{"formula": "RbEr2Cu3Se5", "sg": "Cmcm, no. 63", "xc": "DFT (r2SCAN)", "selenium 4p band centre (filled states only, valence band top at zero) [eV]": -3.25}
{"formula": "Tl2Cd3Cl8", "sg": "C2/m", "xc": "r2SCAN+rVV10", "chlorine 3p band centre (filled states only, valence band top at zero) [eV]": -1.88}
{"formula": "PbCdZnCl6", "sg": "P-31c, no. 163", "xc": "r2SCAN+rVV10", "zinc 3d band centre (filled states only, valence band top at zero) [eV]": -5.37, "3p-projected electron count per Cl site in the occupied bands": 5.6, "chlorine 3p band centre (filled states only, valence band top at zero) [eV]": -1.93}
{"formula": "BaCuScS3", "sg": "Cmcm, no. 63", "xc": "DFT (r2SCAN)", "sulfur 3p band centre (filled states only, valence band top at zero) [eV]": -3.13}
{"formula": "Fr3PaTe8", "sg": "I-42m, no. 121", "xc": "r2SCAN+rVV10", "tellurium 5p band centre (filled states only, valence band top at zero) [eV]": -2.15}
{"formula": "Cs2Ba2USe6", "sg": "C2/m, no. 12", "xc": "r2SCAN+rVV10", "uranium 5f band centre (filled states only, valence band top at zero) [eV]": -0.90, "4p-projected electron count per Se site in the occupied bands": 4.8, "selenium 4p band centre (filled states only, valence band top at zero) [eV]": -1.27}
{"formula": "K2Li2ThSe4", "sg": "C2/m, no. 12", "xc": "r2SCAN+rVV10", "selenium 4p band centre (filled states only, valence band top at zero) [eV]": -1.16}
{"formula": "Na3Sr3GaAs4", "sg": "P63mc", "xc": "r2SCAN+rVV10", "arsenic 4p band centre (filled states only, valence band top at zero) [eV]": -1.50}
{"formula": "PbHgBr4", "sg": "C2/m, no. 12", "xc": "r2SCAN+rVV10", "bromine 4p band centre (filled states only, valence band top at zero) [eV]": -1.79}
{"formula": "ordered HgGaI0.5Br0.5", "sg": "Pmc2_1, no. 26", "xc": "r2SCAN+rVV10", "iodine 5p band centre (filled states only, valence band top at zero) [eV]": -3.44, "4p-projected electron count per Br site in the occupied bands": 5.3, "bromine 4p band centre (filled states only, valence band top at zero) [eV]": -3.60}
{"formula": "TlHgI", "sg": "P4/nmm, no. 129", "xc": "r2SCAN+rVV10", "iodine 5p band centre (filled states only, valence band top at zero) [eV]": -2.22}
{"formula": "Fr3InSb2", "sg": "Ibam", "xc": "r2SCAN+rVV10", "antimony 5p band centre (filled states only, valence band top at zero) [eV]": -1.07}
{"formula": "K3TaTeSe3", "sg": "R3m, no. 160", "xc": "r2SCAN+rVV10", "tellurium 5p band centre (filled states only, valence band top at zero) [eV]": -1.10, "4p-projected electron count per Se site in the occupied bands": 4.8, "selenium 4p band centre (filled states only, valence band top at zero) [eV]": -1.51}
{"formula": "CsKSiSe2S", "sg": "C2/m", "xc": "r2SCAN+rVV10", "selenium 4p band centre (filled states only, valence band top at zero) [eV]": -1.15, "3p-projected electron count per S site in the occupied bands": 4.7, "sulfur 3p band centre (filled states only, valence band top at zero) [eV]": -2.88}
{"formula": "Rb3Tl2InI6", "sg": "C2/m", "xc": "r2SCAN+rVV10", "indium 5s band centre (filled states only, valence band top at zero) [eV]": -2.41, "5p-projected electron count per In site in the occupied bands": 0.9, "5p-projected electron count per I site in the occupied bands": 5.5, "iodine 5p band centre (filled states only, valence band top at zero) [eV]": -1.54}
{"formula": "Rb3TlTe2", "sg": "Ibam, no. 72", "xc": "r2SCAN+rVV10", "tellurium 5s band centre (filled states only, valence band top at zero) [eV]": -9.67, "5p-projected electron count per Te site in the occupied bands": 5.0, "tellurium 5p band centre (filled states only, valence band top at zero) [eV]": -1.22}